Computed values

At the PBEsol level, Cu1 K1 Sr1 (P-3m1) shows a net spin moment of 0.0 Bohr magnetons per atom. At the r2SCAN level, Ag1 Th2 (I4/mcm) shows a net spin moment of 0.0 Bohr magnetons per atom. At the r2SCAN+rVV10 level, YGe3 (Cmcm) shows a net spin moment of 0.0 Bohr magnetons per atom. At the PBEsol level, Cs2 F5 O1 V1 (I4mm) shows a net spin moment of 0.0 Bohr magnetons per atom.